Indium substituting for antimony (In$_{Sb}$) (3-fold site) in KV$_3$Sb$_5$ (P6/mmm, #191) (1 out of 15) was studied in DFT (r2SCAN), where its cell length a equals 5.442 Å, its c equals 9.237 Å, its mean dopant-site bond length (CN = 3) equals 2.858 Å and its relative change in volume per atom equals -0.304 %. A neutral I vacancy in K2FeO6I (Fm-3m) (40-atom cell) was studied in rMS-RPBEl (remark: not the ground state; doubtful: the moment doesn't fit the electron count, so bands are partly filled on this k-mesh), where its net spin magnetic moment per cell equals 13.67 Bohr magnetons and its largest atomic spin magnetic moment equals 4.049 Bohr magnetons. Within r²SCAN+D3(BJ)+SOC, TaWS$_4$ (Pmmn, #59) is found to have a near-Fermi-level density of states (DOS, window half-width ≈ 0.4 eV) of 0.385 states/eV per atom. Within hybrid DFT (HSE06), the (10$\bar{1}$0) surface plane of PtNi$_5$ (P$\bar{3}$m1, #164) (t$_{film}$ = 6.6 Å) (remark: doubtful: it includes the strain energy of another functional's geometry) is found to have an E$_{surf}$ of 1.8 J/m². Within mBJ, Mg2HgZnTe4 (P3m1) is found to have a computed largest spacing between adjacent energy levels near the Fermi level of 1.283 eV and a computed energy of the lowest unoccupied state relative to the highest occupied state of 1.283 eV. Within PET-OMat-S (machine-learned potential), the (010) surface plane of Ga$_2$PSb (C2/m, #12) (t$_{film}$ = 3.7 Å) (remark: doubtful) is found to have an E$_{surf}$ of 0.3 J/m². Within SCAN+rVV10, niobium substituting for titanium (NbTi) in Ti$_2$InN MAX phase (1 out of 16) (remark: doubtful: it includes the strain energy of another functional's geometry) is found to have a substitution energy E$_{sub}$ of 1.0 eV. A nanosheet of Ti$_2$TeSe$_6$ (C2/m, #12) (2 ML) was studied in HSE06+D3(BJ), where its VBM depth below vacuum equals 5.6 eV. A neutral palladium self-interstitial (Pd$_{i}$) in Pt$_4$PdS$_8$ (R$\bar{3}$m, #166) (26 atoms per supercell) was studied in DFT (r2SCAN), where its near-Fermi-level density of states (DOS, window half-width ≈ 0.4 eV) equals 0.329 states/eV per atom. Within DFT-PBEsol, Sn2Pb2HgSe5 (Cm) (remark: doubtful: the cell and its end members may not have kept one structure) is found to have an energy of mixing ΔE$_{mix}$ (reference states: Sn$_4$HgSe$_5$ and Pb$_4$HgSe$_5$, both in space group C2/m) of 1.712 meV atom⁻¹. A neutral Mg-on-Bi antisite in Mg6AuBi2 (P-62m) (27-atom cell, from the pure elements) was studied in DFT-PBEsol, where its energy of formation equals 1.5 eV. CsCl$_2$ (I4/mmm, #139) was studied in DFT (r2SCAN), where its formation energy per atom equals -1.6 eV atom⁻¹.